Computed values

Ge1 Se3 Si1 (C2/m) (at 600 K) was studied in r2SCAN+rVV10, where its lattice thermal conductivity within one 100 nm grain (a) equals 1.4 W/(m K), its lattice thermal conductivity within one 100 nm grain (b) equals 4.0 W/(m K) and its lattice thermal conductivity within one 100 nm grain (c) equals 0.33 W/(m K).